{"formula": "tantalum carbide (Ta2C)", "sg": "P-3m1, trigonal", "case": "interstitial vanadium diffusion", "xc": "DFT-r2SCAN", "Bader charge of V (at the transition state) [e]": 0.29, "magnetic moment of V (at the transition state) [μB]": 0, "relaxation volume (at the transition state) [Å³]": 19.3, "shortest V-C distance (at the transition state) [Å]": 1.90, "shortest V-Ta distance (at the transition state) [Å]": 2.12}
{"formula": "IrAl", "sg": "Pm-3m", "case": "V migration by the vacancy mechanism, on Ir's site, paired with a vacancy of Ir", "xc": "DFT-r2SCAN", "Bader charge of V (in the lowest state) [e]": 0.51, "magnetic moment of V (in the lowest state) [μB]": 2.23, "relaxation volume (in the lowest state) [Å³]": -4.0, "shortest V-Al distance (in the lowest state) [Å]": 2.61, "shortest V-Ir distance (in the lowest state) [Å]": 2.97}
{"formula": "MoC", "sg": "P-6m2", "case": "V migration by the vacancy mechanism, on Mo's site, paired with a vacancy of Mo", "xc": "DFT-r2SCAN", "Bader charge of V (at the transition state) [e]": 1.49, "magnetic moment of V (at the transition state) [μB]": 0, "relaxation volume (at the transition state) [Å³]": -1.8, "shortest V-C distance (at the transition state) [Å]": 2.15}
{"formula": "one V atom on a substrate-free GaS single layer with an isolated S vacancy in the uppermost S plane", "case": "relaxed adsorption configuration, approached from below", "xc": "r2SCAN+rVV10", "Bader charge of V [e]": 1.24, "Hirshfeld moment of V [μB]": 2.75, "net spin moment [μB]": 3, "shortest V-S distance [Å]": 2.35, "shortest V-Ga distance [Å]": 2.75}
{"formula": "Ta4N3", "sg": "I4/mmm", "case": "V migration by the interstitial mechanism, vacancy-ordered rock-salt structure", "xc": "DFT-r2SCAN", "Bader charge of V (at the transition state) [e]": 0.70, "magnetic moment of V (at the transition state) [μB]": 0, "relaxation volume (at the transition state) [Å³]": 21.1, "shortest V-N distance (at the transition state) [Å]": 1.85, "shortest V-Ta distance (at the transition state) [Å]": 2.16}